Simulation summary

| Compound | Case | Theory | Strain energy [meV atom⁻¹] | Uniaxial tensile stress (negative in compression) [GPa] |
|---|---|---|---|---|
| 14H-SiC | uniaxial strain ε = -0.8% along [11-20] | PET-MAD-S 1.6 (machine-learned potential) | 0.917 | -3.518 |